Computed values

Crystal; System; Functional; Result
second intermediate in the aqueous cleavage of the Si-O bond of SiF3-OTi(OH)3 (a cluster model of a silicate of Ti) by water (helped by H3PO4); "3 further explicit waters, etchant at 1 mol/L, associative path; at this point: adduct"; ωB97M-V/SMD//B3LYP-D4; "bond order (Wiberg) of the Si–O linkage to the departing fragment 0.67; central Si atomic charge (IAO) 2.00 e; leaving O atom charge (IAO) -0.80 e"
TS3 (aq.) of Si-O bond hydrolysis in cluster Si(OSiH3)2Cl-OSiH3 modelling SiO2, water attack assisted by H3PO4; "3 further explicit waters, etchant at 1 mol/L, associative path; at this point: Si-O breaks"; ωB97M-V/SMD//B3LYP-D4; "bond order (Wiberg) of the Si–O linkage to the departing fragment 0.19; central Si atomic charge (IAO) 1.76 e; leaving O atom charge (IAO) -0.87 e"
first transition state in the aqueous cleavage of the Si-O bond of Si(CH3)2(OH)-OSiH3 (a cluster model of a low-k organosilicate) by OH⁻ with N(CH3)4⁺; "3 further explicit waters, etchant at 1 mol/L, its parts already together, associative path; at this point: Si-O forms"; ωB97M-V/SMD//B3LYP-D4; "bond order (Wiberg) of the Si–O linkage to the departing fragment 0.63; central Si atomic charge (IAO) 1.67 e; leaving O atom charge (IAO) -1.03 e; Wiberg bond index of the forming Si–O bond 0.16"
intermediate in the aqueous cleavage of the Si-O bond of Si(CH3)(OH)2-OSiH3 (a cluster model of a low-k organosilicate) by acid hydrolysis with H3O⁺; "no further explicit waters, etchant at 1 mol/L, associative path; at this point: adduct"; ωB97M-V/SMD//B3LYP-D4; "bond order (Wiberg) of the Si–O linkage to the departing fragment 0.35; central Si atomic charge (IAO) 1.81 e; leaving O atom charge (IAO) -0.81 e"